* Gd4SnPTe2 (#74), C2/m-type order, 62% pairs of dissimilar atoms: DFT-PBEsol spin polarization ratio near the Fermi energy -85.04 %, Voigt–Reuss–Hill shear modulus 37.66 GPa, Young's modulus (Voigt–Reuss–Hill average) 94.30 GPa, maximum zone-centre vibrational frequency of the computational cell 197.0 cm^-1, largest local magnetic moment (spin contribution) 6.955 Bohr magnetons, total energy minus that of the P2/m configuration in which 46% of pairs are unlike 64.12 meV/atom
* CeAs5 (P21/m), at 4.5 GPa: HISS (remark: doubtful) spin polarization ratio near the Fermi energy 4.54 %